Simulation summary

| formula | symmetry | case | theory | remark | result |
|---|---|---|---|---|---|
| NiRhPt2 | P4/mmm | - | r2SCAN meta-GGA | - | Vzz(Pt) 1.90 ×10²¹ V/m²; EFG asymmetry parameter η at the Pt site 0.00 |
| BaWO4(001)/Pb2ZrTiO6(110) [perovskite (100)] heterointerface | - | - | r²SCAN+rVV10 with HSE06 band edges | this method missed its lab check | CBO (BaWO4 relative to Pb2ZrTiO6) 0.41 eV |
| Al5C3N | P63/mmc | p-type transport | HSE06 + spin-orbit coupling | - | thermopower at 600 K for a doping level of 1e+18 cm⁻³ 722 uV/K; thermopower at 600 K for a doping level of 1e+19 cm⁻³ 524 uV/K; thermopower at 600 K for a doping level of 1e+20 cm⁻³ 328 uV/K; thermopower at 600 K for a doping level of 1e+21 cm⁻³ 151 uV/K |
| ZnAl4S7 | Pmn21 | - | r²SCAN+rVV10 | - | rms atomic displacement of zinc per Cartesian direction at 298 K 0.134 Å; rms atomic displacement of aluminum per Cartesian direction at 298 K 0.101 Å; rms atomic displacement of sulfur per Cartesian direction at 298 K 0.113 Å |
| Br2Cl4Cs2Os | I4/mmm | - | r²SCAN+rVV10 | - | mean net atomic charge of Cs from Bader analysis 0.86 e; mean net atomic charge of Os from Bader analysis 1.40 e; mean net atomic charge of Br from Bader analysis -0.47 e; mean net atomic charge of Cl from Bader analysis -0.55 e |
| CuLa3S7Si | P63 | Cu on the La site (Cu_La) | HSE06 hybrid DFT | further charges may be stable | (0/-) thermodynamic transition level above the valence band edge 0.80 eV; (0/-) thermodynamic transition level below the conduction band edge 1.87 eV |
| La2MgS5Zn | Cmc21 | - | HSE06 + spin-orbit coupling | - | intrinsic carrier density at 900 K 3.1e+14 per cm³ |
| AgO5PSn | C2/c | interstitial Ag (Ag_i), at the chemical potentials of the host's decomposition phases | r²SCAN with HSE06 band edges | further charges may be stable | E_form at the VBM (q = +1) 0.41 eV |
| MgI2(0001) covered by InN(0001)A | - | - | r²SCAN+rVV10 | - | interfacial dipole 0.42 eV |
| F6O2Rh | P-1 | - | r²SCAN+rVV10 | - | Vzz(Rh) 6.30 ×10²¹ V/m²; EFG asymmetry parameter η at the Rh site 0.20; Vzz(O) 10.3 ×10²¹ V/m²; EFG asymmetry parameter η at the O site 0.88; magnitude of CQ(O) 6.38 MHz; max. NQR freq. (O) 1.72 MHz |
| Mn2VCl6 | C2/m | - | r²SCAN + spin-orbit coupling | - | magnetocrystalline anisotropy energy per unit volume 0.13 MJ/m³; magnetocrystalline anisotropy energy 0.054 meV per magnetic atom |
| Ag2AlBSe4 | I-4 | - | r2SCAN meta-GGA | - | square root of the c-axis mean-square displacement (MSD) of Se at 298 K 0.122 Å; u_rms of Se perpendicular to c at 298 K 0.105 Å |
| TiSnO3 | P21/m | Sb on Sn's site, in the growth that favours it most | r²SCAN+rVV10 with HSE06 band edges | further charges may be stable | E_form at the VBM (q = +1) -0.63 eV |
| Ni2PtSi | P4/mmm | - | r2SCAN meta-GGA | - | Vzz(Si) 0.35 ×10²¹ V/m² |
| ordered Ga0.875Al0.125Sb | F-43m | Sb on the Al site (Sb_Al) | DD-RSH-CAM | further charges may be stable | zero-phonon line for electron capture in charge state +2 0.59 eV |
| BaSr3Si2 | Pmc21 | holes | r²SCAN + spin-orbit coupling | The undoped crystal's own electrons and holes change the coefficient by 10 μV/K or more up to 10¹⁹ per cm³ at 600 K and up to 10²⁰ at 900 K, and the second set's often at heavier doping and lower temperature too. Those values, of which some even have their sign reversed, hang on the gap, and on giving electrons and holes the same relaxation time. r2SCAN usually makes a gap too narrow. HSE06 gives these bands a gap of 0.56 eV | thermopower at room temperature for a doping level of 1e+21 cm⁻³ 48 uV/K |
| F6PbYb | C2/m | - | r²SCAN shifted to the HSE06 gap | - | refractive index n (λ → ∞) 1.55; ion-clamped dielectric constant 2.40; index of refraction at 589 nm 1.64; zero-frequency electronic birefringence Δn(0) 0.014; birefringence value (Δn) at λ = 589 nm 0.041; photon energy at which the direct absorption coefficient reaches 1 μm⁻¹ 2.41 eV |
| B2FeTa2 | P4/mbm | - | r²SCAN + spin-orbit coupling | - | magnetocrystalline anisotropy energy per unit volume -3.91 MJ/m³; magnetocrystalline anisotropy energy -1.4 meV per magnetic atom |
| K2NiF4-type HfO4Sr2 | - | Al dopant on a Hf site (Al_Hf), growth conditions most conducive to defect formation | r²SCAN with HSE06 band edges | further charges may be stable; The perfect crystal gains by a distortion that a defect or a carrier set off in another calculation, so it is probably unstable at 0 K, and these numbers are for the undistorted form | defect formation energy at mid-gap -0.68 eV |
| La2N7P3 | C2/c | - | r2SCAN meta-GGA | - | polaron mass for electrons 2.6 m_0 |
| Ruddlesden-Popper Ba2O4Sn | - | p-type transport | HSE06 + spin-orbit coupling | - | thermopower at 600 K for a doping level of 1e+18 cm⁻³ 804 uV/K; thermopower at 600 K for a doping level of 1e+19 cm⁻³ 606 uV/K; thermopower at 600 K for a doping level of 1e+20 cm⁻³ 408 uV/K; thermopower at 600 K for a doping level of 1e+21 cm⁻³ 216 uV/K |
| double perovskite Cl6Cs2LaNa | - | electron carriers | HSE06 + spin-orbit coupling | - | maximum power factor per unit relaxation time (PF/τ) at room temperature 12 ×10¹⁰ W/(m K² s); maximum power factor per unit relaxation time (PF/τ) at 600 K 28 ×10¹⁰ W/(m K² s); maximum power factor per unit relaxation time (PF/τ) at 900 K 36 ×10¹⁰ W/(m K² s) |
| Ba2O6ReTb | Fm-3m | - | r2SCAN meta-GGA | With all its spins parallel, the crystal lies 12 meV per spin above this order in r2SCAN, which is far more than in the model. So its spins don't follow the model, and none of these values can be relied on | Weiss temperature neglecting the 4f magnetic moments 49 K |
| Y12MgCo6 | Im-3 | - | r2SCAN meta-GGA | - | elastic tensor component C44 21.0 GPa |